{"compound": "clean Cu(100)", "system": "O atom (in O2; bonded to O, and to 2 Cu of the surface; one of 2 alike) of reacted O3 (split into O (on Cu) and O2 (on Cu)), areal coverage of 0.99 per square nanometer", "method": "PBEsol ΔSCF on r²SCAN+rVV10 geometries", "remark": "other products may be lower", "core-level O 1s binding energy (from the Fermi level, calibrated to one measured line) [eV]": 530.56}
{"compound": "N occupying the oxygen site in a-InGaZnO4 cooled from the melt at 3 K/ps", "system": "O site, original bond lengths 1.99 Å (Zn), 2.03 Å (In), 2.05 Å (In)", "method": "r2SCAN", "remark": "a learned potential made the glass; not checked against measurements, and a related check on crystals missed; a single hole may be bound too weakly; one site in one model", "effective correlation energy U [eV]": 0.48}
{"compound": "CHC(CH)N* → CHCCH* + N* on Mo(111)", "method": "harmonic transition-state theory on RPBE//rev-vdW-DF2", "log10 of the forward rate constant in s⁻¹ (200 °C)": 6.6, "log10 of the forward rate constant in s⁻¹ (300 °C)": 7.8, "log10 of the forward rate constant in s⁻¹ (400 °C)": 8.7, "log10 of the backward rate constant in s⁻¹ (300 °C, per site at unit coverages)": 1.7}
{"compound": "non-crystalline In-Ga oxide of metal composition In:Ga = 1:1", "system": "In atom (with a share of the trapped electrons; neighbours O at 2.08, 2.11 and 2.26 Å; nearest metal Ga at 2.65 Å; 3.22 Å from the defect) at interstitial H (charge -1; as a hydroxyl; nearest metals Ga at 2.5 Å, Ga at 2.5 Å, Ga at 2.5 Å, In at 2.5 Å and Ga at 3.1 Å)", "method": "r2SCAN", "remark": "a learned potential made the glass; metals trap two of the electrons, and in HSE06 such forms are almost never as stable as charge +1; includes a lasting rearrangement of the glass", "gain of s electrons in the atom's sphere (relative to the same atom without the defect)": 0.19}
{"compound": "lone vanadium adatom on suspended monolayer 1H-MoS2 with one oxygen dopant replacing an S atom of the upper face", "method": "r²SCAN+rVV10", "remark": "this method missed its lab check", "binding energy (at its deepest site, against the free atom, positive if bound) [eV]": 2.66, "energy relative to the free atom (at the transition state for passing through) [eV]": -0.18, "energy relative to bulk V (at its deepest site) [eV]": 2.25, "energy relative to bulk V (at the transition state for passing through) [eV]": 4.73, "energy relative to an adatom on the pristine sheet (at its deepest site) [eV]": -0.22, "energy relative to an adatom on the pristine sheet (at the transition state for passing through) [eV]": 2.26}
{"compound": "non-crystalline Ga-Zn oxide of metal composition Ga:Zn = 5:1", "system": "O atom (bonded to 2 Ga and 1 Zn; 2.06 Å from the defect) at an O vacancy holding two H (charge +2; as one H on metal and a hydroxyl; the missing O was bonded to 3 Ga; nearest metals Ga at 1.8 Å, Ga at 1.9 Å, Ga at 2.2 Å, Ga at 3.4 Å and Ga at 3.7 Å)", "method": "LAK on r²SCAN geometries", "remark": "such values missed their lab check; a learned potential made the glass", "quadrupole coupling C_Q of ¹⁷O [MHz]": -3.49}
{"compound": "bare Pt(111)", "system": "inhibitor layer of acetic acid (bound by AcOH → C2H3O2* + ½ H2), 1.67 nm² cell", "method": "r²SCAN+rVV10", "remark": "this method missed its lab check on layers' densities and losses", "reaction energy per added molecule (from 4.8 to 6 per nm²) [eV]": -0.54, "reaction energy per added molecule (from 6 to 6.6 per nm²) [eV]": -0.52, "reaction energy per added molecule (from 6.6 to 7.2 per nm²) [eV]": -0.34, "reaction energy per added molecule (from 7.2 to 7.8 per nm²) [eV]": 1.31}
{"compound": "alpha-Al2O3", "system": "Pd_Al center, charge -3, atom: Pd with 3 O at 2.10 Å, part of the defect", "method": "PBEsol ΔSCF on r²SCAN geometries", "remark": "such values missed their lab check, which had only other elements", "core-level Pd 3d binding-energy shift (relative to Pd on Al's site at charge +1) [eV]": -9.08}
{"compound": "monoclinic HfO2", "system": "Li_i center, charge +1, atom: O with 1 Li at 1.81 Å and 3 Hf at 2.11 to 2.16 Å, 1.8 Å from the defect", "method": "PBEsol ΔSCF on r²SCAN geometries", "remark": "such values missed their lab check", "core-level O 1s binding-energy shift (relative to the same site in the perfect crystal) [eV]": 0.44, "core-level O 1s binding-energy shift (relative to the mean over O's sites in the perfect crystal) [eV]": 0.20}
{"compound": "α-cristobalite SiO2(101) with a surface Si-H density of 4.9 nm⁻²", "system": "reaction Si-H* + MoCl5 → Si-Cl* + MoHCl4, at a gas pressure of 10 Pa, in a 1.63 nm² simulation cell", "method": "transition-state theory on rev-vdW-DF2//r²SCAN+rVV10", "remark": "this method missed its lab check on sticking probabilities", "Arrhenius activation energy of the reaction from the adsorbed state (250 °C) [eV]": 0.82, "log10 of the rate constant of the reaction from the adsorbed state in s⁻¹ (250 °C)": 4.0, "log10 of the reverse rate constant in s⁻¹ (250 °C)": 2.6, "log10 of the reaction probability per collision (250 °C)": -10.0}
{"compound": "gas-phase reaction CH3C(O)CHCO → OCCHCO + CH3", "method": "ωB97M(2)//PBE0-D3(BJ)", "remark": "not checked against measurements", "reaction enthalpy at 298 K [kJ/mol]": 358.0}
{"compound": "gaseous VO(OiPr)3", "method": "PBE0-D3(BJ)", "shortest V-O distance (centre to ligand) [Å]": 1.569, "longest V-O distance (centre to ligand) [Å]": 1.753, "intrinsic atomic orbital charge on the central V [e]": 1.49, "Bader charge on the central V [e]": 2.28}
{"compound": "polar orthorhombic (Pca21) Hf0.5Zr0.5O2 with Gd on 6.25% of the cation sites, Ce on 3.12% of the cation sites and compensating vacancies on 1.56% of the O sites", "system": "stress-free, one quasi-random Zr15Hf14Gd2CeO63 cell, uniform polarization reversal with the polar and spacer layers swapping roles", "method": "HSE06 on r²SCAN+rVV10 geometries", "remark": "not checked against measurements", "switching barrier [meV per formula unit]": 42.0}
{"compound": "Cu2O(100) with 5.6 bridging OH per 100 Å² (model for the native oxide on copper)", "system": "reaction BuSH → SBu* + H* (by S-H scission; BuSH = butanethiol), in-plane cell area 1.43 nm²", "method": "r²SCAN+rVV10", "Bader charge of the reacting Cu atom at the transition state [e]": 0.57, "Bader charge of the reacting O atom at the transition state [e]": -1.18, "Bader charge of the reacting S atom at the transition state [e]": -0.26, "Bader charge of the reacting H atom at the transition state [e]": 0.27}
{"compound": "Ir", "space_group": "Fm-3m", "system": "interstitial H, another low site, H next to 4 Ir, 1.67 Å from the nearest ideal Ir site", "method": "r2SCAN", "remark": "not checked against measurements", "relative energy (above r2SCAN's most stable site, which has H next to 6 Ir; without zero-point energy) [eV]": 0.18}
{"compound": "CoCl2 surface with (10-14) orientation", "system": "reaction Co* + 2 Cl* + HNMe2(g) → Co vacancy + CoCl(NMe2)(g) + HCl(g) at a top Co atom (originally bonded to 5 Cl), 1.49 nm² slab cell", "method": "r²SCAN+rVV10", "remark": "this method missed its lab check on which materials etch", "overall reaction energy per atom removed [eV]": 3.69}
{"compound": "Rh(111) with a terrace F coverage of 4.0 nm⁻²", "system": "etch step *RhF3 + *F → RhF4(g) (the Rh is an adatom, and takes F from the terrace), 0.99 nm² slab cell", "method": "RPBE//r²SCAN+rVV10", "remark": "not checked against measurements; a higher saddle may lie on the way; its electronic state is in doubt; r2SCAN+rVV10's magnetism here may be an artefact", "activation barrier [eV]": 0.42, "reverse barrier (from the adsorbed products) [eV]": 0.41}
{"compound": "bare Ru(0001)", "system": "reaction [C2H3O2]* + HfCpCl3 → Cl* + [C2H3O2]Hf(C5H5)Cl2* (HfCpCl3 = trichloro(cyclopentadienyl)hafnium) at a full inhibitor layer of acetic acid (bound by AcOH → C2H3O2* + ½ H2; 7.6 per nm²), less one molecule per cell,, 1.57 nm² cell, gas at 10 Pa", "method": "transition-state theory on r²SCAN+rVV10", "remark": "not checked against measurements; with estimated vibrations", "log10 of the net rate per site in s⁻¹, ignoring competing reactions (150 °C)": -6.7, "log10 of the net rate per site in s⁻¹, ignoring competing reactions (250 °C)": -5.8, "log10 of the net rate per site in s⁻¹, ignoring competing reactions (350 °C)": -5.2}
{"compound": "NO adsorbed on Si-terminated ZrSi2(021) (axes c < a < b)", "method": "r²SCAN+rVV10//rev-vdW-DF2", "remark": "the same calculation in rev-vdW-DF2 missed its lab check on binding energies; the surface itself rearranges", "harmonic free energy of adsorption at 10 Pa (200 °C) [eV]": -1.63, "harmonic free energy of adsorption at 10 Pa (300 °C) [eV]": -1.37, "harmonic free energy of adsorption at 10 Pa (400 °C) [eV]": -1.12}
{"compound": "ZB InP", "system": "H_i center, in the q = +1 charge state", "method": "r2SCAN", "remark": "rough, as an atom is too loosely held to be harmonic", "on-site force constant of H (softest direction) [eV/Å²]": 0.5, "on-site force constant of H (intermediate direction) [eV/Å²]": 0.5, "on-site force constant of H (stiffest direction) [eV/Å²]": 20.2}
{"compound": "atomic O adsorbed on 4H-SiC(0001), with one OH on each top Si atom", "system": "coverage 1.02 per nm²", "method": "ωB97M-V//r²SCAN+rVV10", "remark": "not checked against measurements; an idealized termination; at best metastable, as a reacted form is lower in r2SCAN+rVV10", "adsorption energy (negative if bound) [eV]": -0.32, "adsorption energy (against half a free O2 molecule) [eV]": 2.36}
{"compound": "NH2/NH-terminated β-Si3N4(0001) (6.0 NH2/nm², 6.0 NH/nm²)", "system": "etch step (*N)SiF3 + H2(g) → *NH + SiHF3(g) (H2 breaking the last Si-N back bond; once the site has reacted with 2 HF; the site also has a dative bond), A_cell = 1.50 nm²", "method": "r²SCAN+rVV10", "remark": "the reference surface relaxed to a lower form", "length of the new N-H bond in the product [Å]": 1.01}
{"compound": "rearranged, fluorinated (-111) surface of monoclinic ZrO2 with fluorine on it, after adsorbing 6.0 molecules of HF per square nanometer", "system": "1.33 nm² slab cell", "method": "r²SCAN+rVV10", "remark": "a rebuilt layer, which a real surface needn't reach", "mean Bader charge (added H bonded to 1 O) [e]": 0.66, "mean H-O bond length (added H bonded to 1 O) [Å]": 0.983}
{"compound": "dicobalt hexacarbonyl tert-butylacetylene adsorbed on TiN(111), with a full layer of O in the places of the next N, and H on one O in three", "system": "coverage 0.62 per nm², intact", "method": "r²SCAN+rVV10", "remark": "an idealized termination", "deformation energy of the surface [eV]": 0.02, "deformation energy of the adsorbate [eV]": 0.09, "interaction energy of the deformed adsorbate and surface [eV]": -1.24, "nonlocal dispersion term of the adsorption energy [eV]": -0.77}